Calculated properties

crystal  space group  system  theory  remark  result  experiment
greenockite (cadmium sulphide)  -  temperature: 300  PBEsol  -  κ_L along the c axis at 300 K from the phonon BTE with PBEsol 13.40 W/(m·K)  thermal conductivity 16 W/(m K) (greenockite, along c)
Ti2VPd  Fm-3m  -  r2SCAN  -  formation energy per atom -0.26 eV per atom  -
pyrochlore lanthanum hafnate  Fd-3m  -  HSEsol  -  computed energy gap 5.86 eV  La2Hf2O7 (Fd-3m): band gap 5.6 eV (film, photoconductivity)
Ga2GeTe  I-42d  -  Boltzmann equation in r2SCAN+rVV10  -  ratio of coherence conductivity κ_c to total lattice thermal conductivity κ_L at 300 K (BTE with the r2SCAN functional) 1.45 %; ratio of maximum to minimum directional lattice thermal conductivity at 300 K from the Boltzmann transport equation with the r2SCAN functional 1.16; r2SCAN BTE phonon thermal conductivity κ_ph in the direction of poorest heat conduction at 300 K 9.56 W/(m·K); mean relative phonon linewidth at 300 K (BTE, r2SCAN) 0.90 %; average κ_lat (r2SCAN+vdW, 300 K) 10.6 W/(m·K)  -
beta-Ca3Al2N4  -  -  r2SCAN  -  κ_lat along the a axis at 300 K from the phonon Boltzmann equation in r2SCAN 5.35 W/(m·K); BTE-calculated b-direction phonon thermal conductivity κ_ph at 300 K in r2SCAN 5.52 W/(m·K); κ_ph ∥ c (300 K, BTE, r2SCAN) 6.32 W/(m·K); phonon mean free path at which the normalized cumulative κ_L reaches 0.5 (BTE with r2SCAN, T = 300 K) 40.1 nm; κ_L (avg., isotopically pure, 300 K, r2SCAN-BTE) 5.78 W/(m·K); four-phonon contribution to the total scattering rate of heat-carrying phonons at 300 K (BTE, r2SCAN) 9.0 %  -
Gd3YO6  R-3  -  r2SCAN  -  formation energy per atom -3.75 eV per atom  -
ScNi4P3  Pnma  (101) face  r2SCAN  -  E_surf 1.51 J/m²  -
ZnHf2O5  Cmcm  -  HSE06  -  ε_inf 3.64; lowest zone-centre optical mode frequency 38 cm-1; highest Γ-point phonon frequency including LO–TO splitting 789 cm-1  -
TlAsO2  Pca21  -  at 0 K, r2SCAN+rVV10  -  largest linear electro-optic coefficient at constant strain 0.80 pm/V; maximum n³r (clamped) 9.2 pm/V; constant-strain n³r normalised by the permittivity along the field for the most favourable direction 0.44 pm/V  -
Cu2ZnSiSe3S  Cm  -  DD-r2SCANH with spin-orbit coupling  -  DD-r2SCANH minimum direct gap minus fundamental gap 0.00 eV  -
La3HgO  Imma  (110) face  r2SCAN  -  E_surf 0.90 J/m²  -
Sr5Mo2N7  P-1  (111) surface  r2SCAN+rVV10  -  E_surf 0.92 J/m²  -
Sc5Te4  I4/m  (110) face  r2SCAN+rVV10  -  E_surf 0.50 J/m²  -
CoIn  P6/mmm  -  revTPSS  -  crystallographic density D_x 8.55 g/cc; DOS(E_F) 0.77 per eV per atom  -
NaCuTiS3  Pnma  -  r2SCAN+rVV10  -  mean atomic volume 18.0 Å^3/atom  -
Sr4BiNTe  I4mm  -  r2SCAN+rVV10, harmonic  -  lowest Γ-point optical phonon frequency (r2SCAN, negative if imaginary) 60 cm-1; max. phonon frequency at q = 0 (r2SCAN, without NAC) 317 cm-1; lowest phonon frequency at cell-doubling wave vectors from r2SCAN (negative values denote imaginary modes) 26 cm-1; softest unstable phonon frequency calculated with the r2SCAN functional (negative, or 0 if there is none) 0 cm-1; ω_max (r2SCAN) 437 cm-1; centre of gravity of the r²SCAN vibrational density of states 133 cm-1  -
Ca2VO3  P-3m1  -  r2SCAN  -  G 93 GPa; Young's modulus 228 GPa  -
Ba2V2O7 (barium pyrovanadate)  P-1  (100) face  r2SCAN  -  E_surf 0.46 J/m²  -
Sr5In3  I4/mcm  -  phonons alone in r2SCAN, at 300 K  -  electron mean free path λ at 300 K (r2SCAN) 4.4 nm  -
CuGa5O8  F-43m  -  r2SCAN+U  -  crystallographic density D_x 6.22 g/cc; decomposition energy ΔE_d (compound minus competing phases) 72 meV per atom; DOS(E_F) 0.05 per eV per atom  -
Ti2SnO6  P-31m  gap: HSE06, wavelength: 193, thickness: 500  r2SCAN  -  computed Kane energy parameter of the lowest vertical band-to-band transition 0.02 eV  -
SrTa2Sb2O9  I4/mmm  -  a calculation of effective masses (r2SCAN on HSE06's structure, without spin-orbit coupling)  -  energy of the lowest opposite-spin conduction state above the conduction band minimum 0.00 eV; interband spacing to the next-higher band at the electron band edge 0.22 eV; closest approach in energy of the top valence band to the next lower band around the VBM 0.00 eV; minimum eigenvalue of the hole effective-mass tensor 2.84 m_0; hole effective mass in the heaviest direction 10.77 m_0; energy separation between the VBM and the opposite-spin valence band edge 0.00 eV  -
inverse trirutile Cr2WO6  -  -  Boltzmann equation in r2SCAN+U  without scattering by spins  r2SCAN+U anisotropy ratio (max/min) of the lattice thermal conductivity at 300 K 1.09; lowest directional κ_L at 300 K (r²SCAN+U) 25.87 W/(m·K); r2SCAN+U BTE lattice thermal conductivity κ_lat at 300 K, averaged over x, y and z 26.63 W/(m·K)  -
YPd7As2  I4/mmm  (001) surface  r2SCAN  -  E_surf 0.93 J/m²  -